Simulation summary

YRhBi₂ (I4/mmm) / r2SCAN+rVV10 / n(Y 4d) per atom summed over filled states 2.0 / DOS-weighted average of E − E_F over occupied Y 4d states -2.68 eV / n(Rh 4d) per atom summed over filled states 8.4 / DOS-weighted average of E − E_F over occupied Rh 4d states -2.65 eV / n(Bi 6s) per atom summed over filled states 1.7 / DOS-weighted average of E − E_F over occupied Bi 6s states -11.30 eV
CuAgAu₂ (I4/mmm) / DFT (r2SCAN) / n(Cu 3d) per atom summed over filled states 9.8 / DOS-weighted average of E − E_F over occupied Cu 3d states -2.35 eV / n(Ag 4d) per atom summed over filled states 9.9 / DOS-weighted average of E − E_F over occupied Ag 4d states -4.82 eV / n(Au 5d) per atom summed over filled states 9.8 / DOS-weighted average of E − E_F over occupied Au 5d states -4.63 eV
C₄H₄BrKN₂O₃ (P2₁/c) / r2SCAN+rVV10 / n(K 3p) per atom summed over filled states 6.0 / centre of gravity of the occupied K 3p states with respect to the top of the valence band -11.48 eV / n(C 2p) per atom summed over filled states 2.2 / centre of gravity of the occupied C 2p states with respect to the top of the valence band -6.32 eV / n(O 2p) per atom summed over filled states 4.7 / centre of gravity of the occupied O 2p states with respect to the top of the valence band -3.42 eV
TiAu4Zn (C2/m) / DFT (r2SCAN) / n(Ti 3d) per atom summed over filled states 2.9 / DOS-weighted average of E − E_F over occupied Ti 3d states -2.25 eV / n(Au 5d) per atom summed over filled states 9.7 / DOS-weighted average of E − E_F over occupied Au 5d states -4.91 eV / n(Zn 3d) per atom summed over filled states 10 / DOS-weighted average of E − E_F over occupied Zn 3d states -7.57 eV
CsRb₂InP₂ (Ibam) / r2SCAN+rVV10 / n(In 5p) per atom summed over filled states 1.8 / n(P 3p) per atom summed over filled states 4.4 / centre of gravity of the occupied P 3p states with respect to the top of the valence band -1.09 eV
Ca₂CoGa₆ (P3̄m1) / DFT (r2SCAN) / n(Co 3d) per atom summed over filled states 7.9 / DOS-weighted average of E − E_F over occupied Co 3d states -1.68 eV / n(Ga 4s) per atom summed over filled states 1.2 / DOS-weighted average of E − E_F over occupied Ga 4s states -6.17 eV / n(Ga 4p) per atom summed over filled states 2.3 / DOS-weighted average of E − E_F over occupied Ga 4p states -3.23 eV
Ni₂CuAuN (P4/mmm) / DFT (r2SCAN) / n(N 2p) per atom summed over filled states 4.4 / DOS-weighted average of E − E_F over occupied N 2p states -6.18 eV
C₃H₆Cl₄N₃O₂P₃ (Cmc2₁) / r2SCAN+rVV10 / n(O 2p) per atom summed over filled states 4.8 / centre of gravity of the occupied O 2p states with respect to the top of the valence band -3.79 eV / n(N 2p) per atom summed over filled states 4.4 / centre of gravity of the occupied N 2p states with respect to the top of the valence band -2.56 eV / n(Cl 3p) per atom summed over filled states 5.2 / centre of gravity of the occupied Cl 3p states with respect to the top of the valence band -2.52 eV